Simulation summary

| Compound | Symmetry | System | Functional | Remark | Result |
|---|---|---|---|---|---|
| Zr2N2O | I4/mmm | (100) surface, 8.0 Å film | r²SCAN+rVV10 | - | surface energy γ 1.24 J/m² |
| TiSiSb | P4/nmm | - | GGA-PBEsol | - | volume 17.5 Å³ per atom |
| ordered W0.25Mo0.75SeTe | Cm | two-dimensional structure, layer count 1 | rVV10 | doubtful | ionisation energy 5.56 eV |
| BaPd3Ga2 | P6/mmm | - | HSE | - | N(E) within ~0.4 eV of EF 0.245 states/eV per atom |
| A15 Nb3Ge | - | Sc_Ge defect, 6.25% Sc substitution | HSE | - | N(E) within ~0.4 eV of EF 0.799 states/eV per atom |
| MgSc2Hf | P4/mmm | neutral Hf-on-Mg antisite, 48-atom cell, from the pure elements | mBEEF | doubtful: it includes the strain energy of another functional's geometry | defect formation energy 1.43 eV |
| Al4HfZr2C6 | R-3m | (0001) surface, 16.3 Å film | r²SCAN+SOC | - | N(E) within ~0.2 eV of EF 0.157 states/eV per atom |
| Pb3SnSSe3(010) slab | Cm | 10.6 Å thin film | HSE | - | EA 3.64 eV |
| HfTa4C5 | I4/m | S_C defect (next to 2 Hf and 4 Ta), on 1 of 15 sublattice sites | r²SCAN+D3(BJ)+SOC | - | N(E) within ~0.4 eV of EF 0.307 states/eV per atom |
| Ti3PdNi2 | P4/mmm | - | EAM (force field) | doubtful: it relaxed to a cell whose proportions differ from the given one's by over 8%; without LO-TO splitting | highest-frequency Γ mode without LO–TO splitting 268 cm-1 |
| Zn7SSe6 | Imm2 | neutral Se vacancy (site 3 of 3), 28-atom cell | DD-r²SCANH | - | theoretical width of the largest electronic gap close to EF 2.603 eV; theoretical E_LUMO − E_HOMO 2.603 eV |
| Ga4N3P | I-42m | neutral Va_N defect (site 2 of 2), supercell size: 32 atoms, reference: pure elements | HSE | doubtful: it includes the strain energy of another functional's geometry | defect formation energy 2.39 eV |